Computed values

BH3* → BH2* + H* on Mo(110) precovered with 10.7 O/nm², supercell area of 1.12 nm² / harmonic transition-state theory on optB88-vdW//rev-vdW-DF2 (remark: the same calculation in rev-vdW-DF2 missed its lab check on clean surfaces' barriers; the layer rearranges into a higher form than its reference, and a lower one may exist; the layer rearranges into a lower form than its reference; the layer has a lower arrangement that the search missed; the barrier may be far too high, as the path may not begin at the reactant's lowest pose; the barrier may be too low, as DFT didn't follow the whole path) / 300 °C reverse rate constant per site at unit coverages, log10(k/s⁻¹): 3.8